Computed values

Si(111):CH3 (one CH3 bound to each first-layer Si), etch step (*Si)3Si(CH3) + HF(g) + HF(g) → (*Si)2SiF(CH3) + *SiH + HF(g) (HF breaking the Si-Si back bond, with a second HF as the proton's relay), simulation box with 1.15 nm² in-plane area; HSE06-D3(BJ)//r2SCAN+rVV10 (remark: not checked against measurements; a better way to the gas may need less); desorption energy E_des of the volatile product 0.28 eV
amorphous SiO2 surface with an OH density of 4.1 nm⁻², etch step (*O)3Si(OH) + HF(g) + H2O(g) → (*O)2SiF(OH) + *OH + H2O(g) (HF breaking the Si-O back bond, with H2O as the proton's relay), 1.45 nm² cell, Si site starting with 1.59, 1.61, 1.64 and 1.65 Å bonds to O; RPBE//r2SCAN+rVV10 (remark: not checked against measurements; a better way to the gas may need less; one patch of a glass that a learned potential made; one site of one small amorphous model; the surface is metastable, as it has a lower form); desorption energy of the volatile product 0.33 eV
Si0.5Ge0.5(100)-(2×1), with one Cl on each dimer atom, etch step (*Ge)SiCl3 + *Ge-Cl → *Ge-*Ge + SiCl4(g), where the two that stay were already bonded before the step (SiCl4 leaving, with a neighbour's Cl; once the site has reacted with 2 HCl), at the Si that starts bonded to Cl at 2.03, Cl at 2.03, Cl at 2.04 and Ge at 2.43 Å, whose 2.43 Å bond breaks, 1.22 nm² cell; rev-vdW-DF2//r2SCAN+rVV10 (remark: r2SCAN+rVV10 missed its lab check on desorption; a better way to the gas may need less; includes the strain of a crowded layer; may include the relief of strain in an etched pit; one random arrangement of the alloy); desorption energy E_des of the volatile product 0.53 eV
hydroxylated monoclinic HfO2(-111) with 2.3×10¹⁴ cm⁻² terminal and 2.3×10¹⁴ cm⁻² bridging OH groups, reaction O-H* + Zr(NMe2)4 → O-Zr(NMe2)3* + HNMe2 (first ligand exchange), slab model with a 1.31 nm² lateral cell; RPBE//r2SCAN+rVV10 (remark: not checked against measurements; includes a rearrangement after desorption); desorption energy of the gas-phase product -1.30 eV
β-Si3N4(0001) with 6.0 NH2 and 6.0 NH per nm², etch step (*N)2(*NH)Si(OH) + HF(g) + H2O(g) → (*N)2SiF(OH)···*NH2 + H2O(g) (HF adding across the Si-N back bond (to *NH), with H2O as the proton's relay), 1.50 nm² cell; HSE06-D3(BJ)//r2SCAN+rVV10 (remark: not checked against measurements; a better way to the gas may need less); desorption energy E_des of the volatile product 0.66 eV